First-principles data

crystal & symmetry & system & theory & mean distance to the nearest neighbour [Å] & distance between the film's outermost nuclei [Å] & shortest distance between two atoms [Å] \\
\hline
(101)-oriented tetragonal Ag3 Pt2 surface & No. 139 & slab thickness = 8.3 Å & DFT-r2SCAN & 2.718 & 7.235 & 2.571 \\